Calculated properties

| Compound | Space group | Method | B0 [GPa] |
|---|---|---|---|
| Sc₃FeNa₂O₇ | P6₃/mmc | r2SCAN+U | 131 |
| Fe₅YP₃ | Pnma | r²SCAN | 127 |
| ScMgNaTeO₆ | P2₁ | r²SCAN | 140 |
| BiGaHgSe | P6₃mc | r2SCAN+rVV10 | 46 |
| AlV₇Ti₄ | P3̄m1 | r²SCAN | 125 |
| In₂FeMnO₆ | R3m | r2SCAN+U | 187 |
| FeYSi | P4/nmm | r²SCAN | 95 |
| Co5O4(AsO4) | F-43m | r2SCAN+U | 170 |
| InMgLaTe₄ | I4̄ | r2SCAN+rVV10 | 36 |
| Fe₂TaTi | Fm3̄m | r²SCAN | 172 |
| V₄MnMg₃Cu₂O₁₆ | C2/m | r2SCAN+U | 117 |
| HfSrSe₃ | Cmcm | r2SCAN+rVV10 | 65 |
| ScSr₃As₃ | Pnma | r²SCAN | 41 |
| LaFe4Al8 | I4/mmm | r²SCAN | 107 |
| Fe₂NaO₅ | Cmcm | r²SCAN | 84 |
| CeCsSiSe₄ | P2₁2₁2₁ | r2SCAN+rVV10 | 22 |